{"compound": "polar orthorhombic (Pca21) HfO2 with Er on 6.25% of the cation sites and compensating vacancies on 1.56% of the O sites", "system": "stress-free, one quasi-random Hf30Er2O63 cell, single domain, axis 1 the long one and 3 along the polarization as counted from fluorite", "method": "r²SCAN+rVV10", "remark": "not checked against measurements", "stiffness coefficient C44 [GPa]": 92, "stiffness coefficient C55 [GPa]": 87, "stiffness coefficient C66 [GPa]": 126}
{"compound": "polar orthorhombic (Pca21) HfO2 with Be on 3.12% of the cation sites and compensating vacancies on 1.56% of the O sites", "system": "stress-free, one quasi-random Hf31BeO63 cell, single domain, axis 1 the long one and 3 along the polarization as counted from fluorite", "method": "r2SCAN meta-GGA", "remark": "not checked against measurements", "stiffness coefficient C44 [GPa]": 91, "stiffness coefficient C55 [GPa]": 82, "stiffness coefficient C66 [GPa]": 124}
{"compound": "Hf0.5Zr0.5O2 (polar orthorhombic Pca2₁) doped with Mg on 3.12% of the cation sublattice and charge-balanced by vacancies on 1.56% of O sites", "system": "Zr16Hf15MgO63 SQS (one configuration), (001) film, in-plane strain 0% biaxial, single domain, long axis labelled 1, polarization axis labelled 3 with its sense taken from the fluorite parent", "method": "r2SCAN meta-GGA", "remark": "not checked against measurements", "stiffness coefficient C44 [GPa]": 85, "stiffness coefficient C55 [GPa]": 79, "stiffness coefficient C66 [GPa]": 118}
{"compound": "polar orthorhombic (Pca21) ZrO2 with Y on 3.12% of the cation sites and F on 1.56% of the anion sites", "system": "σ = 0, Zr31YO63F SQS (one configuration), monodomain, direction 1 = longest axis, direction 3 = +P defined from the fluorite structure", "method": "GGA-PBEsol", "remark": "not checked against measurements", "stiffness coefficient C44 [GPa]": 81, "stiffness coefficient C55 [GPa]": 82, "stiffness coefficient C66 [GPa]": 117}
{"compound": "ZrO2 (polar orthorhombic Pca2₁) doped with Cr on 12.5% of the cation sublattice and charge-balanced by vacancies on 3.12% of O sites", "system": "σ = 0, Zr28Cr4O62 SQS (one configuration), monodomain, direction 1 = longest axis, direction 3 = +P defined from the fluorite structure", "method": "r2SCAN meta-GGA", "remark": "not checked against measurements", "stiffness coefficient C44 [GPa]": 71, "stiffness coefficient C55 [GPa]": 63, "stiffness coefficient C66 [GPa]": 91}
{"compound": "ZrO2 (polar orthorhombic Pca2₁) doped with Gd on 6.25% of the cation sublattice and charge-balanced by vacancies on 1.56% of O sites", "system": "Zr30Gd2O63 SQS (one configuration), (001) film, in-plane strain 0% biaxial, single domain, long axis labelled 1, polarization axis labelled 3 with its sense taken from the fluorite parent", "method": "GGA-PBEsol", "remark": "not checked against measurements", "stiffness coefficient C44 [GPa]": 71, "stiffness coefficient C55 [GPa]": 73, "stiffness coefficient C66 [GPa]": 105}
{"compound": "ZrO2:Si (Pca2₁, Si on 6.25% of cation sites)", "system": "σ = 0, Zr30Si2O64 SQS (one configuration), monodomain, direction 1 = longest axis, direction 3 = +P defined from the fluorite structure", "method": "r²SCAN+rVV10", "remark": "not checked against measurements", "stiffness coefficient C44 [GPa]": 77, "stiffness coefficient C55 [GPa]": 34, "stiffness coefficient C66 [GPa]": 86}
{"compound": "polar o-phase ZrO2:Ce (12.5% of cations) with the Ce atoms clustered on neighbouring sites", "system": "mechanically free, Zr28Ce4O64 cell, monodomain, long axis as 1, polarization as 3, sign of P taken from the fluorite reference", "method": "HSE06 hybrid DFT", "remark": "not checked against measurements", "stiffness coefficient C44 [GPa]": 83, "stiffness coefficient C55 [GPa]": 71, "stiffness coefficient C66 [GPa]": 106}
{"compound": "polar orthorhombic (Pca21) ZrO2 with Er on 18.8% of the cation sites and compensating vacancies on 4.69% of the O sites", "system": "stress-free, one quasi-random Zr26Er6O61 cell, single domain, axis 1 the long one and 3 along the polarization as counted from fluorite", "method": "r²SCAN+rVV10", "remark": "not checked against measurements; the polar phase is strongly distorted; a more distorted form of the stress-free polar phase is lower", "stiffness coefficient C44 [GPa]": 63, "stiffness coefficient C55 [GPa]": 55, "stiffness coefficient C66 [GPa]": 74}
{"compound": "polar orthorhombic (Pca21) ZrO2 with Ca on 3.12% of the cation sites and Nb on 6.25% of the cation sites", "system": "σ = 0, Zr29Nb2CaO64 SQS (one configuration), monodomain, direction 1 = longest axis, direction 3 = +P defined from the fluorite structure", "method": "GGA-PBEsol", "remark": "not checked against measurements", "stiffness coefficient C44 [GPa]": 79, "stiffness coefficient C55 [GPa]": 82, "stiffness coefficient C66 [GPa]": 117}
{"compound": "HfO2 in the polar orthorhombic Pca2_1 structure with La replacing 12.5% and Ge replacing 6.25% of the cations, charge-balanced by vacancies on 3.12% of the O sites", "system": "σ = 0, Hf26La4Ge2O62 SQS (one configuration), monodomain, direction 1 = longest axis, direction 3 = +P defined from the fluorite structure", "method": "HSE06 hybrid DFT", "remark": "not checked against measurements; the polar phase is strongly distorted", "stiffness coefficient C44 [GPa]": 66, "stiffness coefficient C55 [GPa]": 10, "stiffness coefficient C66 [GPa]": 75}
{"compound": "ferroelectric orthorhombic (Pca2_1) HfO2 with 6.25% uncompensated oxygen vacancies (per O site)", "system": "mechanically free, Hf32O60 cell, monodomain, long axis as 1, polarization as 3, sign of P taken from the fluorite reference", "method": "r²SCAN+rVV10", "remark": "not checked against measurements", "stiffness coefficient C44 [GPa]": 97, "stiffness coefficient C55 [GPa]": 98, "stiffness coefficient C66 [GPa]": 140}
{"compound": "polar orthorhombic (Pca21) HfO2 with In on 3.12% of the cation sites and Nb on 3.12% of the cation sites", "system": "σ = 0, Hf30InNbO64 SQS (one configuration), monodomain, direction 1 = longest axis, direction 3 = +P defined from the fluorite structure", "method": "HSE06 hybrid DFT", "remark": "not checked against measurements", "stiffness coefficient C44 [GPa]": 97, "stiffness coefficient C55 [GPa]": 88, "stiffness coefficient C66 [GPa]": 132}
{"compound": "Hf0.5Zr0.5O2 (polar orthorhombic Pca2₁) doped with Y on 12.5% of the cation sublattice and charge-balanced by vacancies on 3.12% of O sites", "system": "Hf14Zr14Y4O62 SQS (one configuration), (001) film, in-plane strain -2% biaxial, single domain, long axis labelled 1, polarization axis labelled 3 with its sense taken from the fluorite parent", "method": "r²SCAN+rVV10", "remark": "not checked against measurements", "stiffness coefficient C44 [GPa]": 75, "stiffness coefficient C55 [GPa]": 73, "stiffness coefficient C66 [GPa]": 109}
{"compound": "polar orthorhombic (Pca21) ZrO2 with Sc on 6.25% of the cation sites and Nb on 6.25% of the cation sites", "system": "σ = 0, Zr28Sc2Nb2O64 SQS (one configuration), monodomain, direction 1 = longest axis, direction 3 = +P defined from the fluorite structure", "method": "GGA-PBEsol", "remark": "not checked against measurements", "stiffness coefficient C44 [GPa]": 80, "stiffness coefficient C55 [GPa]": 82, "stiffness coefficient C66 [GPa]": 118}
{"compound": "polar orthorhombic (Pca21) HfO2 with Al on 12.5% of the cation sites and Ta on 12.5% of the cation sites", "system": "stress-free, one quasi-random Hf24Al4Ta4O64 cell, single domain, axis 1 the long one and 3 along the polarization as counted from fluorite", "method": "r²SCAN+rVV10", "remark": "not checked against measurements", "stiffness coefficient C44 [GPa]": 79, "stiffness coefficient C55 [GPa]": 49, "stiffness coefficient C66 [GPa]": 100}
{"compound": "Hf0.5Zr0.5O2 (polar orthorhombic Pca2₁) doped with Ca on 6.25% of the cation sublattice and charge-balanced by vacancies on 3.12% of O sites", "system": "Hf15Zr15Ca2O62 SQS (one configuration), (001) film, in-plane strain +2% biaxial, single domain, long axis labelled 1, polarization axis labelled 3 with its sense taken from the fluorite parent", "method": "GGA-PBEsol", "remark": "not checked against measurements", "stiffness coefficient C44 [GPa]": 74, "stiffness coefficient C55 [GPa]": 58, "stiffness coefficient C66 [GPa]": 84}
{"compound": "ZrO2 (polar orthorhombic Pca2₁) doped with In on 6.25% of the cation sublattice and charge-balanced by vacancies on 1.56% of O sites", "system": "σ = 0, Zr30In2O63 SQS (one configuration), monodomain, direction 1 = longest axis, direction 3 = +P defined from the fluorite structure", "method": "r²SCAN+rVV10", "remark": "not checked against measurements", "stiffness coefficient C44 [GPa]": 81, "stiffness coefficient C55 [GPa]": 79, "stiffness coefficient C66 [GPa]": 112}
{"compound": "Hf0.5Zr0.5O2 (polar orthorhombic Pca2₁) doped with Sc on 12.5% of the cation sublattice and charge-balanced by vacancies on 3.12% of O sites", "system": "σ = 0, Hf14Zr14Sc4O62 SQS (one configuration), monodomain, direction 1 = longest axis, direction 3 = +P defined from the fluorite structure", "method": "r²SCAN+rVV10", "remark": "not checked against measurements", "stiffness coefficient C44 [GPa]": 65, "stiffness coefficient C55 [GPa]": 58, "stiffness coefficient C66 [GPa]": 89}
{"compound": "polar orthorhombic (Pca21) ZrO2 with Ga on 12.5% of the cation sites and F on 6.25% of the anion sites", "system": "stress-free, one quasi-random Zr28Ga4O60F4 cell, single domain, axis 1 the long one and 3 along the polarization as counted from fluorite", "method": "r²SCAN+rVV10", "remark": "not checked against measurements", "stiffness coefficient C44 [GPa]": 75, "stiffness coefficient C55 [GPa]": 47, "stiffness coefficient C66 [GPa]": 87}
{"compound": "HfO2 in the polar orthorhombic Pca2_1 structure with La replacing 6.25% and Y replacing 6.25% of the cations, charge-balanced by vacancies on 3.12% of the O sites", "system": "σ = 0, Hf28La2Y2O62 SQS (one configuration), monodomain, direction 1 = longest axis, direction 3 = +P defined from the fluorite structure", "method": "GGA-PBEsol", "remark": "not checked against measurements", "stiffness coefficient C44 [GPa]": 61, "stiffness coefficient C55 [GPa]": 64, "stiffness coefficient C66 [GPa]": 84}
{"compound": "polar orthorhombic (Pca21) Hf0.5Zr0.5O2 with La on 6.25% of the cation sites and compensating vacancies on 1.56% of the O sites", "system": "(001) film at +1% biaxial strain, one quasi-random Hf15Zr15La2O63 cell, single domain, axis 1 the long one and 3 along the polarization as counted from fluorite", "method": "DFT-LDA", "remark": "not checked against measurements", "stiffness coefficient C44 [GPa]": 84, "stiffness coefficient C55 [GPa]": 79, "stiffness coefficient C66 [GPa]": 109}
{"compound": "ZrO2:Ce (Pca2₁, Ce on 12.5% of cation sites)", "system": "σ = 0, Zr28Ce4O64 SQS (one configuration), monodomain, direction 1 = longest axis, direction 3 = +P defined from the fluorite structure", "method": "r²SCAN+rVV10", "remark": "not checked against measurements", "stiffness coefficient C44 [GPa]": 81, "stiffness coefficient C55 [GPa]": 78, "stiffness coefficient C66 [GPa]": 111}
{"compound": "polar orthorhombic (Pca21) Hf0.5Zr0.5O2 with Sc on 6.25% of the cation sites and Ta on 6.25% of the cation sites", "system": "σ = 0, Hf14Zr14Sc2Ta2O64 SQS (one configuration), monodomain, direction 1 = longest axis, direction 3 = +P defined from the fluorite structure", "method": "r²SCAN+rVV10", "remark": "not checked against measurements", "stiffness coefficient C44 [GPa]": 92, "stiffness coefficient C55 [GPa]": 93, "stiffness coefficient C66 [GPa]": 133}